Calculated properties

Experimentally, BeO (P63mc) has a formation enthalpy of -611 kJ/mol, or -3.17 eV/atom (298 K). When wurtzite BeO is calculated with vdW-DF3-opt2, the formation energy is -3.0 eV/atom.
In experiments on NdAlO3 (R-3c), the formation enthalpy is -1794.1 kJ/mol (perovskite, 298 K). When NdAlO3 in R-3c is calculated with r²SCAN+rVV10, the formation energy is -3.7 eV/atom.
We ran optB86b-vdW on Gd$_{3}$Ga$_{5}$O$_{12}$ garnet and found that its formation energy is -2.7 eV/atom.
In experiments on Na2SO3 (P-3), the formation enthalpy is -1100.8 kJ/mol (298 K). When Na$_{2}$SO$_{3}$ in #147 is calculated with r²SCANh, the formation energy is -1.8 eV/atom.
We ran LAK on CsCl-type YAu and found that its formation energy is -0.8 eV/atom.
When Mn3Sn in P63/mmc is calculated with LAK, the formation energy is 0.0 eV/atom.
When NaSc(SeO3)2 in Pnma is calculated with optB88-vdW, the formation energy is -1.9 eV/atom.
We ran r2SCAN meta-GGA on 1T-ZrSe2 in P-3m1 and found that its formation energy is -1.6 eV/atom.
When Nb2C (phase not stated) is measured, the formation enthalpy is -45.4 kcal/mol, or -0.656 eV/atom (298 K). When Nb$_{2}$C in #62 is calculated with BEEF-vdW, with its ensemble's spread, the formation energy is -0.5 eV/atom.
When Ruddlesden–Popper Sr$_{3}$Ti$_{2}$O$_{7}$ in #139 is calculated with vdW-DF3-opt2, the formation energy is -3.4 eV/atom.
Experiment gives NbBr5 (phase not stated) a formation enthalpy of -556.4 kJ/mol (298 K). We ran r2SCAN meta-GGA on NbBr$_{5}$ in #2 and found that its formation energy is -1.0 eV/atom.
When EuMnO$_{3}$ in #62 is calculated with r2SCAN meta-GGA, the formation energy is -2.8 eV/atom.